{"formula": "orthorhombic perovskite barium titanium oxide", "case": "(100) surface plane, BaO-terminated, with TiO₂ beneath, from the bulk band edges", "xc": "HSE06", "conduction band minimum below the vacuum level [eV]": 0.01, "lab value": "BaTiO3 (P4mm): electron affinity = 3.82 eV"}
{"formula": "Zn3MnSe4", "sg": "I-42m", "case": "(110) surface, ending in ZnMnSe2 over Zn2Se2, from the bulk band edges", "xc": "HSE06", "conduction band minimum below the vacuum level [eV]": 3.68}
{"formula": "AlWO₄", "sg": "C2/m", "case": "(201̄) surface plane, O-terminated, with O and Al beneath, from the bulk band edges", "xc": "HSE06", "conduction band minimum below the vacuum level [eV]": 5.35}
{"formula": "ErZnAsO", "sg": "P4/nmm", "case": "(101) surface plane, Er-terminated, with ZnO beneath, from the bulk band edges", "xc": "r2SCAN", "remark": "4f levels left out", "conduction band minimum below the vacuum level [eV]": 1.65}
{"formula": "NiGaCr4Se8", "sg": "F-43m", "case": "(111) surface, ending in half a plane of Cr over Ga, from the bulk band edges", "xc": "HSE06", "conduction band minimum below the vacuum level [eV]": 4.39}
{"formula": "MgCrF₆", "sg": "R3̄", "case": "(101̄1) surface plane, terminated by a half layer of Mg, with F beneath, from the bulk band edges", "xc": "HSE06", "conduction band minimum below the vacuum level [eV]": 7.60}
{"formula": "LaZnAsO", "sg": "R3̄m", "case": "(101̄1) surface plane, Zn-terminated, with As and O beneath, from the bulk band edges", "xc": "r2SCAN", "conduction band minimum below the vacuum level [eV]": 2.67}
{"formula": "ordered Mg₀.₅Hg₀.₅S", "sg": "Cm", "case": "(101̄) surface plane, MgHgS₂-terminated, with MgHgS beneath, from the bulk band edges", "xc": "HSE06", "conduction band minimum below the vacuum level [eV]": 4.58}